Computed values

1. Si: silicon with 2 P added and 3 Si removed, in charge state +1, structure f32047: PBEsol energy relative to the initial configuration -0.40 eV
2. HfO2: monoclinic HfO2 with 3 C and 1 Ti added, and 1 Hf and 1 O removed, in charge state +2, structure 63a1a3: PBEsol energy relative to the initial configuration -1.73 eV